* ferric sulfide (Fe₂S₃) in R3̄c, (0001) face, film 6.9 angstroms in thickness: r2SCAN+rVV10 (remark: doubtful: it includes the strain energy of another functional's geometry) surface energy 1.6 J m⁻²